DFT results

With LDA on r²SCAN+rVV10 geometries, we obtain for a free-standing (001) film of 6 cation layers cut from polar orthorhombic (Pca21) ZrO2 (polar axis c, 1×2 cell, with 2 × (OH⁻ added on the positive face and H⁺ added on the negative face), doped with 1 Zn for Zr and 1 O vacancy per 53 Å² cell, dopants in the outermost cation layer at the polarization's negative face) (remark: the same calculation in r2SCAN+rVV10 missed its lab check; the doped film is only metastable with the dopants in the middle; includes a rearrangement of a face with the dopants in the middle) an E$_{seg}$ (vs. film center, < 0 favorable) of -1.162 eV per Zn. Calculations on a free-standing (101) film of 6 cation layers cut from anatase (I41/amd) TiO2 (2×1 cell, bare, doped with 1 Zn for Ti and 1 O vacancy per 39 Å² cell, dopants in the outermost cation layer) with r²SCAN on r²SCAN+rVV10 geometries (remark: the same calculation in r2SCAN+rVV10 missed its lab check) yield an E$_{seg}$ (vs. film center, < 0 favorable) of -1.044 eV per Zn.